TiIn3O6 (R3, #146) / SevenNet-0 (machine-learned potential) / bulk modulus 131 GPa
ordered K2Se2.5S0.5 (Cm, #8) / PET-MAD-S 1.6 (machine-learned potential) / bulk modulus 17 GPa